Calculated properties

We ran HSE06-D3(BJ)//r2SCAN+rVV10 with a ωB97M-V cluster correction on the etch step (*O)SiF3 + HF(g) + HF(g) → *OH + HF(g) + SiF4(g) (HF breaking the last Si-O back bond, with a second HF as the proton's relay; once the site has reacted with 2 HF) on a-SiO2 (4.1 F/nm²) (at the Si atom initially coordinated to three F at 1.56, 1.57 and 1.57 Å and one O at 1.60 Å, breaking the 1.60 Å bond, 1.45 nm² supercell) (remark: not checked against measurements; one patch of a glass that a learned potential made; one site of one small amorphous model; the surface is metastable, as it has a lower form) and found that its energy of co-adsorption of both molecules prior to reaction (exothermic negative) is -0.93 eV, its ΔE (separated reactants → separated products) is 0.01 eV, its energy of reaction from infinitely separated reactants to surface-bound products prior to desorption is -0.51 eV and its desorption energy E_des of both gas-phase products is 0.52 eV.